Computed values

PbTi₃ (Pm3̄m)
functional: EAM (force field)
remark: without LO-TO splitting
highest phonon wavenumber at q = 0 (without LO–TO splitting): 190 cm-1

Cs2WBr4I2 (I4/mmm)
functional: WC
remark: doubtful: it includes the strain energy of another functional's geometry
E_form: -1.1 eV atom⁻¹

Li9BiSb2 (Immm), +1.5% biaxial strain in the (001) plane, other dimensions held
functional: DFT-HSE06
remark: doubtful: the step to a band edge, which was taken from another method's bands, may not hold here
calculated min. direct gap: 1.150 eV

Pt₂BaB₂ (I4/mmm)
functional: MS-PBEl
E_form: -0.4 eV atom⁻¹

Pt₇Co₆Fe (C2/m)
functional: DFT-PBEsol
net magnetization: 1.2 μB per atom

Ag₂Ta₂C (R3̄m)
functional: DFT-HSE06
elastic constant C33: 200.5 GPa
elastic constant C44: 44.22 GPa
Poisson's ratio from the Hill-averaged bulk and shear moduli: 0.381
speed of sound (longitudinal, polycrystalline): 4.011 km s⁻¹
shear sound speed (polycrystalline): 1.759 km s⁻¹
θ_D from the mean sound velocity: 236.7 K

GaAlFe₂K₂H₁₂ (C2), (001)-plane biaxial strain: +3%, cell clamped out of plane
functional: DFT-r2SCAN
calculated min. direct gap: 1.656 eV

SnGe₄Pb₇ (P3m1)
functional: optB86b-vdW
volume per atom: 28 Å³/atom